{"formula": "ScWP3O12", "sg": "No. 148", "xc": "r2SCAN meta-GGA", "formation energy from the elements [eV atom⁻¹]": -2.6}